DFT results

- TiRhSi [Pnma]: DFT-HSE06 calculated band gap 0.00 eV
- Nb$_{5}$W$_{4}$(100) slab [I4/mmm], 9.7 Å slab: DFT-HSE06 calculated band gap 0.00 eV
- Ta$_{4}$Mo, thin (001)-oriented layer, around 8 Å thick, {100} surface in the parent cubic setting, substitutional Nb on the outermost Ta sites: DFT-PBEsol calculated band gap 0.00 eV
- KTlO2 [R-3m]: DFT (LDA) calculated band gap 0.88 eV
- MgScZr$_{2}$ [P4mm]: r²SCAN+SOC calculated band gap 0.00 eV
- Ba$_{4}$Bi$_{2}$S(110) slab [C2/m], 8.9 Å slab: DFT-HSE06 calculated band gap 1.08 eV
- Ag$_{4}$SnSb [P4/mmm]: DFT-PBEsol calculated band gap 0.00 eV
- BaPt4B4 [I4/m], (001) surface, 5.3 Å film: HISS calculated band gap 0.00 eV
- Pt4Ag2Se3S3 [P3m1]: B1WC calculated band gap 0.86 eV
- WMoS$_{3}$Se [Pmc2$_{1}$], nanosheet, number of layers: 2: mTASK calculated band gap 1.49 eV
- RuRhPt2Al4 [P4mm], (110) surface, 4.3 Å film: DFT-HSE06 calculated band gap 0.00 eV
- Ti$_{4}$Co(100) slab [I4/m], 7.0 Å slab: DFT (LDA) calculated band gap 0.00 eV
- HfZrB4 [P6/mmm], (11-20) surface, 7.9 Å film: WC calculated band gap 0.00 eV
- CdZn$_{2}$O$_{3}$(100) slab [I$\bar{4}$m2], 9.9 Å slab: WC calculated band gap 0.75 eV
- Sr$_{2}$AlPbBi$_{4}$ [Pmma]: DFT-HSE06 calculated band gap 0.00 eV
- Hf$_{6}$GaSb$_{2}$ [P$\bar{6}$2m]: DFT-HSE06 calculated band gap 0.00 eV